First-principles data

1. PtNi2Te3SeS2 (P1): PBEsol+DMFT largest long-lived d-shell local moment in the paramagnetic state 0.099 μB, max. d-shell μ<sub>inst</sub> 1.053 μB, m*/m<sub>band</sub> 1.129
2. ScZn<sub>2</sub> (P-62m), substitutional titanium on the scandium site (TiSc), 1-in-9 replacement: DFT (r2SCAN) substitution energy 0.72 eV
3. SrMgInAl<sub>2</sub> (Imm2), substitutional barium on the strontium site (BaSr), 1-in-9 replacement: DFT (r2SCAN) substitution energy -0.03 eV
4. RuRh<sub>2</sub>Co (P4/mmm): WC total magnetic moment per atom 0.47 μ_B/atom
5. Sc<sub>5</sub>Co<sub>4</sub>Pd(110) surface (P4/mmm), 4.3 Å slab: DFT (r2SCAN) work function 3.26 eV
6. Al5PAs2Sb2 (R3m), neutral Sb-on-As antisite (site 1 of 2), 70-atom cell: hybrid DFT (HSE06) calculated maximum gap around the Fermi energy 1.243 eV, calculated HOMO-LUMO energy gap ΔE<sub>HL</sub> 1.243 eV
7. Cs2Ga2P2O (C2/m): DFT (r2SCAN) average volume per atom 25.1 Å³/atom
8. TiMoTe<sub>4</sub> (P-3m1), substitutional selenium on the tellurium site (SeTe) (site 1 of 4), 1-in-24 replacement: vdW-DF2 density of states within about 0.4 eV of the Fermi energy 0.378 states/eV per atom